Compound & Theory & Remark & Result \\
\hline
individual palladium adatom on the surface of monolayer 1T-PtS$_2$ & transition-state theory on rev-vdW-DF2 with r²SCAN+rVV10's prefactor & the same calculation in r2SCAN+rVV10 missed its lab check on barriers; only a scale, as the barrier is under 3 kT & site-to-site jump frequency per path along the easiest direction at 25 °C 7.3e+10 s⁻¹; site-to-site jump frequency per path along the easiest direction at 100 °C 1.2e+11 s⁻¹; site-to-site jump frequency per path along the easiest direction at 250 °C 2.2e+11 s⁻¹; site-to-site jump frequency per path along the easiest direction at 400 °C 3e+11 s⁻¹ \\
single Co adatom on a MoSe$_2$ monolayer & transition-state theory on HSE06//r²SCAN+rVV10 with r²SCAN+rVV10's prefactor & the same calculation in r2SCAN+rVV10 missed its lab check on barriers; assumes that the spin changes freely along the path; only a scale, as the barrier is under 3 kT & site-to-site jump frequency per path along the easiest direction at 250 °C 2.4e+12 s⁻¹; site-to-site jump frequency per path along the easiest direction at 400 °C 4.4e+12 s⁻¹ \\
Ta/MgO(100) (single adatom, bare surface) & transition-state theory on HSE06//r²SCAN+rVV10 with r²SCAN+rVV10's prefactor & the same calculation in r2SCAN+rVV10 missed its lab check on barriers; functionals disagree on its spin & site-to-site jump frequency per path along the easiest direction at 25 °C 5.7 s⁻¹; site-to-site jump frequency per path along the easiest direction at 100 °C 1100 s⁻¹; site-to-site jump frequency per path along the easiest direction at 250 °C 430000 s⁻¹; site-to-site jump frequency per path along the easiest direction at 400 °C 1.2e+07 s⁻¹ \\
single Pd adatom on a WSe$_2$ monolayer & transition-state theory on HSE06//r²SCAN+rVV10 with r²SCAN+rVV10's prefactor & the same calculation in r2SCAN+rVV10 missed its lab check on barriers & site-to-site jump frequency per path along the easiest direction at 25 °C 6.7e+08 s⁻¹; site-to-site jump frequency per path along the easiest direction at 100 °C 4e+09 s⁻¹; site-to-site jump frequency per path along the easiest direction at 250 °C 3e+10 s⁻¹; site-to-site jump frequency per path along the easiest direction at 400 °C 9.4e+10 s⁻¹ \\
a single O adatom on Rh(100) & transition-state theory on RPBE with r²SCAN+rVV10's prefactor & the same calculation in r2SCAN+rVV10 missed its lab check on barriers; only a scale, as the barrier is under 3 kT & site-to-site jump frequency per path along the easiest direction at 25 °C 8.3e+10 s⁻¹; site-to-site jump frequency per path along the easiest direction at 100 °C 1.6e+11 s⁻¹; site-to-site jump frequency per path along the easiest direction at 250 °C 3.5e+11 s⁻¹; site-to-site jump frequency per path along the easiest direction at 400 °C 5.2e+11 s⁻¹ \\
adsorbed Ge monomer on Ru(0001) with a complete H adlayer occupying the threefold fcc sites & transition-state theory on rev-vdW-DF2 & the same calculation in r2SCAN+rVV10 missed its lab check on barriers; the prefactor is assumed, and may be tenfold off & site-to-site jump frequency per path along the easiest direction at 25 °C 0.011 s⁻¹; site-to-site jump frequency per path along the easiest direction at 100 °C 13 s⁻¹; site-to-site jump frequency per path along the easiest direction at 250 °C 43000 s⁻¹; site-to-site jump frequency per path along the easiest direction at 400 °C 4.2e+06 s⁻¹ \\
individual sodium adatom on the surface of monolayer 1T-HfS$_2$ & transition-state theory on PBEsol with r²SCAN+rVV10's prefactor & the same calculation in r2SCAN+rVV10 missed its lab check on barriers & site-to-site jump frequency per path along the easiest direction at 25 °C 1.8e+10 s⁻¹; site-to-site jump frequency per path along the easiest direction at 100 °C 5.1e+10 s⁻¹ \\
Y/TiN(100) (single adatom, bare surface) & transition-state theory on rev-vdW-DF2 with r²SCAN+rVV10's prefactor & the same calculation in r2SCAN+rVV10 missed its lab check on barriers; the program warned about an electronic state; only a scale, as the barrier is under 3 kT & site-to-site jump frequency per path along the easiest direction at 100 °C 9e+10 s⁻¹; site-to-site jump frequency per path along the easiest direction at 250 °C 1.9e+11 s⁻¹; site-to-site jump frequency per path along the easiest direction at 400 °C 2.9e+11 s⁻¹ \\
single Pb adatom on the Au(111) surface & transition-state theory on PBEsol with r²SCAN+rVV10's prefactor & the same calculation in r2SCAN+rVV10 missed its lab check on barriers & site-to-site jump frequency per path along the easiest direction at 25 °C 1.9e+10 s⁻¹; site-to-site jump frequency per path along the easiest direction at 100 °C 4.3e+10 s⁻¹ \\
single Fe adatom on the Cu(110) surface & transition-state theory on r²SCAN+rVV10 & this method missed its lab check on barriers; the adatom is metastable, as it's lower once it enters or rearranges the surface & site-to-site jump frequency per path along the easiest direction at 25 °C 490000 s⁻¹; site-to-site jump frequency per path along the easiest direction at 100 °C 1.1e+07 s⁻¹; site-to-site jump frequency per path along the easiest direction at 250 °C 4.1e+08 s⁻¹; site-to-site jump frequency per path along the easiest direction at 400 °C 3e+09 s⁻¹ \\
single In adatom on the Pt(111) surface & transition-state theory on PBEsol with r²SCAN+rVV10's prefactor & the same calculation in r2SCAN+rVV10 missed its lab check on barriers & site-to-site jump frequency per path along the easiest direction at 25 °C 2.6e+10 s⁻¹; site-to-site jump frequency per path along the easiest direction at 100 °C 5.7e+10 s⁻¹ \\
a single Mg adatom on bare wurtzite ZnO(10-10) & transition-state theory on HSE06//r²SCAN+rVV10 with r²SCAN+rVV10's prefactor & the same calculation in r2SCAN+rVV10 missed its lab check on barriers; the adatom is metastable, as it's lower once it enters or rearranges the surface & site-to-site jump frequency per path along the easiest direction at 25 °C 5.7e+10 s⁻¹; site-to-site jump frequency per path along the easiest direction at 100 °C 1.4e+11 s⁻¹ \\